Computed values

Zr2ON2 (P1)
functional: r2SCAN+SOC
r2SCAN gap with the coupling: 2.22 eV

YH3 (P-3c1)
functional: r2SCAN+SOC
r2SCAN gap with the coupling: 0.07 eV
observed: optical gap 2.8 eV

Ca3Al2Sb4 (Pnnm)
functional: r2SCAN+SOC
r2SCAN gap with the coupling: 0.27 eV

Cs4Rb3KH8 (R-3m)
functional: r2SCAN+SOC
r2SCAN gap with the coupling: 2.73 eV

MgCdSi2As4 (I-4)
functional: r2SCAN+SOC
r2SCAN gap with the coupling: 1.53 eV

Fr3Ag3As2 (R-3m)
functional: r2SCAN+SOC
r2SCAN gap with the coupling: 1.65 eV

hydrogen bromide phase III (Cmc2_1)
functional: r2SCAN+SOC
r2SCAN gap with the coupling: 5.17 eV

hafnium trisulfide (HfS3) (Cmcm)
functional: r2SCAN+SOC
r2SCAN gap with the coupling: 1.25 eV
observed: HfS3 (ZrSe3 type, P21/m): optical gap 1.95 eV (diffuse reflectance spectroscopy)

Cs6Po2Se (Immm)
functional: r2SCAN+SOC
r2SCAN gap with the coupling: 1.49 eV

ordered Hg0.5Cd0.5Te (Pnma)
functional: r2SCAN+SOC
r2SCAN gap with the coupling: 0.73 eV

KLiZn2Br6 (C2/c)
functional: r2SCAN+SOC
r2SCAN gap with the coupling: 3.88 eV

BaPbCd2F8 (I-4m2)
functional: r2SCAN+SOC
r2SCAN gap with the coupling: 4.27 eV